| crystal | symmetry | system | method | remark | result |
|---|---|---|---|---|---|
| Cl3FeRb | Pm-3m | +0.75% uniaxial deformation along [001] | PET-OMat-S (machine-learned potential) | - | elastic strain energy 0.137 meV per atom; uniaxial tensile stress (negative in compression) 0.229 GPa |
| cubic Sr$_2$AlNbO$_6$ | Fm-3m, cubic | +2.4% uniaxial strain parallel to [111] | r2SCAN | - | elastic strain energy 6.406 meV per atom; uniaxial tensile stress (negative in compression) 7.184 GPa |
| MgZnO2 | I-42d | +0.75% biaxial strain in the (001) plane | MACE-MPA-0 (machine-learned potential) | - | elastic strain energy 0.474 meV per atom; mean in-plane stress (negative in compression) 0.818 GPa |
| rhombohedral ScHf$_2$Fe$_9$ | R-3m, rhombohedral | +4.5% equibiaxial strain in (0001), other strain components zero | PBEsol | doubtful | elastic strain energy 51.85 meV per atom |
| pyrochlore Y$_2$Mo$_2$O$_7$ | - | under uniaxial strain of +1.6% in the [001] direction, other dimensions fixed | SevenNet-l3i5 (machine-learned potential) | - | elastic strain energy 2.569 meV per atom; uniaxial tensile stress (negative in compression) 3.981 GPa |
| hexagonal NaCaLuH$_6$ | P-6, hexagonal | (11-20) in-plane biaxial strain of +1.6% | optB86b-vdW | - | elastic strain energy 1.792 meV per atom; mean in-plane stress (negative in compression) 1.865 GPa |
| trigonal CaSnTeO$_6$ | P312, trigonal | +3% uniaxial strain parallel to [1-100] | MACE-MPA-0 (machine-learned potential) | - | elastic strain energy 6.383 meV per atom; uniaxial tensile stress (negative in compression) 4.885 GPa |
| orthorhombic Nb$_2$CoIr | Pmn2$_1$, orthorhombic | (010) in-plane biaxial strain of -1.5% | PET-MAD-S 1.6 (machine-learned potential) | doubtful: it relaxed to a cell whose proportions differ from the given one's by over 8% | elastic strain energy 1.833 meV per atom; mean in-plane stress (negative in compression) -1.320 GPa |
| demicheleite-(Br) (BiSBr) | Pnma | +3.6% biaxial strain in the (010) plane, other dimensions held | rev-vdW-DF2 | - | elastic strain energy 8.345 meV per atom; mean in-plane stress (negative in compression) 1.271 GPa |
| orthorhombic Ti$_7$CoCu$_8$ | Pmm2, orthorhombic | -3% uniaxial strain parallel to [001] | MACE-MPA-0 (machine-learned potential) | - | elastic strain energy 4.608 meV per atom; uniaxial tensile stress (negative in compression) -3.780 GPa |
| tetragonal Pt$_4$Ag$_3$Sn | I4/mmm, tetragonal | +2.4% equibiaxial strain in (110), other strain components zero | r2SCAN | - | elastic strain energy 20.67 meV per atom; mean in-plane stress (negative in compression) 7.772 GPa |
| monoclinic Ti$_8$Si$_2$C$_3$N | Cm, monoclinic | sheared by +4.5% between the [001] and [010] axes | GFN1-xTB (tight binding) | - | elastic strain energy 6.774 meV per atom; shearing stress 3.957 GPa |
| rhombohedral Zr$_4$N$_3$ | R3m, rhombohedral | (0001) in-plane biaxial strain of +1.6% | PBEsol | - | elastic strain energy 8.119 meV per atom; mean in-plane stress (negative in compression) 5.915 GPa |
| monoclinic ordered WSe$_{1.25}$S$_{0.75}$ | Cm, monoclinic | -0.75% uniaxial strain parallel to [010] | rev-vdW-DF2 | - | elastic strain energy 0.737 meV per atom; uniaxial tensile stress (negative in compression) -1.534 GPa |
| Mg2Hg4SSe5 | P3m1 | -3% biaxial strain in the (0001) plane, other dimensions held | SevenNet-l3i5 (machine-learned potential) | - | elastic strain energy 17.43 meV per atom; mean in-plane stress (negative in compression) -3.403 GPa |
| monoclinic YScN$_2$ | C2/m, monoclinic | -3% uniaxial strain parallel to [010] | MACE-MPA-0 (machine-learned potential) | - | elastic strain energy 13.31 meV per atom; uniaxial tensile stress (negative in compression) -10.86 GPa |
| HfTi3Se8 | C2/m | +1.5% biaxial strain in the (001) plane, other dimensions held | PBEsol | - | elastic strain energy 3.396 meV per atom; mean in-plane stress (negative in compression) 1.818 GPa |
| monoclinic PdAu$_2$ | C2/m, monoclinic | -3.6% uniaxial strain parallel to [010] | EAM (force field) | - | elastic strain energy 3.502 meV per atom; uniaxial tensile stress (negative in compression) -1.796 GPa |
| hexagonal MnS$_2$ | P6$_3$mc, hexagonal | (0001) in-plane biaxial strain of -1.2% | r2SCAN+rVV10 | doubtful | elastic strain energy 2.675 meV per atom |
| rhombohedral Ti$_7$Mo$_6$ | R-3m, rhombohedral | (0001) in-plane biaxial strain of +0.75% | MACE-MPA-0 (machine-learned potential) | - | elastic strain energy 1.652 meV per atom; mean in-plane stress (negative in compression) 2.075 GPa |
| Nb7Mo | P4/mmm | +1.5% biaxial strain in the (110) plane | r2SCAN+D3(BJ) | doubtful | elastic strain energy 3.984 meV per atom |
| cubic CrAu$_3$ | Pm-3m, cubic | (001) in-plane biaxial strain of +2% | PBEsol | doubtful | elastic strain energy 3.924 meV per atom |
| orthorhombic ordered Mg$_{0.2}$Zn$_{0.8}$Se$_{0.8}$Te$_{0.2}$ | Imm2, orthorhombic | (001) in-plane biaxial strain of -1.2% | PET-MAD-S 1.6+D3(BJ) (machine-learned potential) | - | elastic strain energy 1.536 meV per atom; mean in-plane stress (negative in compression) -0.865 GPa |
| Ni3AgSb2Bi | Cm | +1.5% uniaxial strain along [001] | PET-MAD-S 1.6 (machine-learned potential) | - | elastic strain energy 1.154 meV per atom; uniaxial tensile stress (negative in compression) 1.339 GPa |